Task: estimate the r2SCAN+U result for MoLaO$_{4}$ (Cmcm, No. 63).
Answer: Mo quadrupolar coupling constant C$_{Q}$ (absolute value) 6.79 MHz and highest Mo NQR frequency 1.83 MHz

Task: estimate the DFT-r2SCAN result for AlHfCu$_{2}$ (P6$_{3}$/mmc, No. 194).
Answer: optical reflectivity R at 450 nm 49 %, optical reflectivity R at 550 nm 51 %, optical reflectivity R at 633 nm 51 % and optical reflectivity R at 650 nm 51 %

Task: estimate the GW (G0W0 from r2SCAN) result for RbCO$_{2}$N$_{5}$ (Cc, No. 9).
Answer: calculated minimum direct energy gap 6.46 eV, Z(VBM) 0.78, quasiparticle renormalization factor Z at the CBM 0.79, calculated band gap with SOC 6.45 eV and calculated minimum direct band gap with spin-orbit coupling 6.46 eV

Q: What does DFT-HSE06 give for PrRbHP$_{3}$O$_{10}$ (P-1, No. 2) (remark: 4f levels left out)?
A: The calculated minimum direct energy gap is 7.41 eV.

Task: estimate the r2SCAN+rVV10 result for IrCaSr$_{3}$ (C2/c, No. 15).
Answer: minimum Ca–Ir interatomic distance 2.80 angstrom and minimum Sr–Ir interatomic distance 2.86 angstrom

Task: estimate the r2SCAN shifted to the HSE06 gap result for Sn$_{3}$Ti$_{2}$O$_{10}$ (Cmm2, No. 35).
Answer: lowest photon energy with direct absorption coefficient α$_{dir}$ ≥ 1 μm⁻¹ 4.33 eV, calculated excess of the optical onset over the energy gap 0.73 eV, lowest photon energy with direct absorption coefficient α$_{dir}$ ≥ 10 μm⁻¹ 4.76 eV, direct absorption coefficient at 589 nm 0.00 per μm and ideal PCE at 0.5 μm absorber thickness (direct transitions only) 0.0 %

Q: What does DFT-r2SCAN give for Ga$_{3}$Ca$_{2}$Ge (Pmm2, No. 25)?
A: The enthalpy of formation is -0.6 eV per atom.

Task: estimate the DFT-r2SCAN result for InSr$_{2}$TeO$_{6}$ (P2$_{1}$/c, No. 14).
Answer: D$_{calc}$ 6.12 g cm⁻³

Task: estimate the DFT-r2SCAN result for NiCoFeTa (Pmmm, No. 47).
Answer: absorption cross section per unit volume of a small sphere in water from 400 to 700 nm 7.7 μm²/μm³ and absorption cross section per unit volume of a small sphere in water from 700 to 1350 nm 2.6 μm²/μm³

Q: What does DFT-r2SCAN give for Sn$_{2}$IrRhCa (P4/nmm, No. 129)?
A: The density of states at the Fermi level with spin-orbit coupling is 0.43 per eV per atom.

Task: estimate the r2SCAN+rVV10 result for Sn$_{4}$Sb$_{3}$ (R-3m, No. 166).
Answer: average volume per atom 29 Å^3/atom

Task: estimate the DFT-r2SCAN result for AuAg$_{5}$Ba$_{6}$ (Cmmm, No. 65).
Answer: average volume per atom 34 Å^3/atom